[PBEsol] CrRh2Sn [P4/mmm], Ni substituting for Cr, 1 in 8: electronic DOS in a window of about ±0.4 eV centered on the Fermi energy = 0.786 states/eV per atom, spin polarization near EF = 51.61 %, total spin magnetic moment of the cell = 23.28 μ_B, maximum spin magnetic moment on a single atom = 3.162 μ_B
[r2SCAN] BaSr3Rh4Co4Sn8 [I4mm]: electronic DOS in a window of about ±0.4 eV centered on the Fermi energy = 0.742 states/eV per atom, ΔE_mix vs. P4/nmm BaRhCoSn2 and P4/nmm SrRhCoSn2 = 1.759 meV per atom